Calculated properties

crystal & case & method & remark & result \\
\hline
thermal ALD of TiN on N/Ti-terminated TiN(100) from Ti(N(CH3)2)2Cl2, then NH3, then H2 & doses: 10 Pa for 2 s then 100 Pa for 10 s then 100 Pa for 10 s, with 5 s purges & a mean-field microkinetic model on rev-vdW-DF2 (worse than guessing on published processes) & this model missed its lab check; the model lacks some of a nitride's states, so a lack of growth may be false; growth from the precursor alone may be false; the model has no sink for the precursor's carbon, so any that stays limits growth; no growth of TiN; that may be false, as this functional puts deposition too far uphill & net N deposition per ALD cycle at 400 °C 0.045 atoms/nm²; net Ti deposition per ALD cycle at 400 °C 0.045 atoms/nm² \\
TaN thermal ALD with an AB sequence of TaBr$_5$ and (CH$_3$)$_3$CNH$_2$ on N-terminated ε-TaN(10$\bar{1}$1) & doses: 10 Pa for 2 s then 100 Pa for 10 s, with 5 s purges & a mean-field microkinetic model on optB88-vdW//rev-vdW-DF2 (worse than guessing on published processes) & this model missed its lab check; the model lacks some of a nitride's states, so a lack of growth may be false; no growth of TaN, with solid Ta3Br7 favoured; that may be false, as this functional puts deposition too far uphill & net N deposition per ALD cycle at 100 °C 0.00 atoms/nm²; net Ta deposition per ALD cycle at 100 °C 0.00 atoms/nm² \\